{"compound": "sodium yttrium borohydride", "space_group": "Cmcm", "method": "r²SCAN", "electron band mass [m0]": 1.30}
{"compound": "Ba3Ni7B2", "space_group": "R-3m", "method": "r²SCAN", "reflectance at a wavelength of 450 nm [%]": 50, "reflectance at a wavelength of 550 nm [%]": 51, "reflectance at a wavelength of 633 nm [%]": 51, "reflectance at a wavelength of 650 nm [%]": 51}